DFT (LDA) run on Ba3Sr3PbSnO2 in P-4m2 finished: energy of mixing from Sr6PbSnO2 and Ba6PbSnO2 in the P4/mmm structure = 19.89 meV/atom
DFT-PBE run on tetragonal Ba5O2PbSnSr in P4/mmm (remark: doubtful: it includes the strain energy of another functional's geometry) finished: energy of mixing from Sr6PbSnO2 and Ba6PbSnO2 in the P4/mmm structure = 6.319 meV/atom